Computed values

compound, symmetry, method, result
AgMn4O8, "I4/m, No. 87", r2SCAN, energy of formation -1.84 eV/atom
dipotassium hexaiodorhenate, "Fm-3m, No. 225", r2SCAN, density 4.64 g/cm³; energy above competing phases 22 meV/atom; cohesive energy 2.66 eV/atom